Computed values

amorphous InGaZnO4 generated with a cooling rate of 270 K/ps, O atom (bonded to 2 In and 2 Zn; 3.33 Å from the defect) at an O vacancy holding one H (charge -1; as H on metal; the missing O was bonded to 2 In and 2 Ga; nearest metals Ga at 2.1 Å, In at 2.4 Å, Ga at 2.4 Å, In at 2.8 Å and In at 3.2 Å) by r2SCAN (remark: such values missed their lab check; a learned potential made the glass; it may ionize in a larger cell; metals trap two of the electrons, and in HSE06 such forms are almost never as stable as charge +1; includes a lasting rearrangement of the glass) → quadrupole coupling C_Q of ¹⁷O -3.24 MHz, field-gradient asymmetry η 0.67